First-principles data

AlBN2, (11-20) film, t_film ≈ 7 Å, surface ∥ parent {110}_cubic, outermost Al → As
functional: optB88-vdW
calculated smallest direct gap: 2.161 eV

Hf2TiVO8 (space group Pm)
functional: PBEsol
maximum spin magnetic moment on a single atom: 0.686 Bohr magnetons